Calculated properties

Ba₂Rh₂Sn (C2/c)
functional: DFT (r2SCAN)
mean Bader charge (Ba): 1.13 e
mean Bader charge (Rh): -1.02 e
mean Bader charge (Sn): -0.21 e

Zr₅AgPb₃ (P6₃/mcm)
functional: DFT (r2SCAN)
mean Bader charge (Zr): 1.12 e
mean Bader charge (Ag): -1.03 e
mean Bader charge (Pb): -1.52 e

AlB12H12 (P-1)
functional: r2SCAN+rVV10
mean Bader charge (Al): 1.74 e
mean Bader charge (B): 0.49 e
mean Bader charge (H): -0.64 e

Pb₂CuO₂Cl₂ (I4/mmm)
functional: r2SCAN+U+rVV10
mean Bader charge (Pb): 1.36 e
mean Bader charge (Cu): 1.13 e
mean Bader charge (O): -1.22 e
mean Bader charge (Cl): -0.70 e